KBe$_2$Sb$_2$ [#139] by r2SCAN -> net moment 0.0 μB/atom
BeGeN$_2$ [#33] by r2SCAN+rVV10 -> net moment 0.0 μB/atom
CdZnGe2As4 [I-4] by r2SCAN -> net moment 0.0 μB/atom
Cs$_2$NaBiCl$_6$ [#225] by r2SCAN+rVV10 -> net moment 0.0 μB/atom
LiHg$_3$ [#194] by r2SCAN+rVV10 -> net moment 0.0 μB/atom
CsBiO$_2$ [#15] by r2SCAN+rVV10 -> net moment 0.0 μB/atom
K$_3$Au$_2$C$_6$ [#164] by r2SCAN+rVV10 -> net moment 0.0 μB/atom
HfOBr$_2$ [#71] by r2SCAN+rVV10 -> net moment 0.0 μB/atom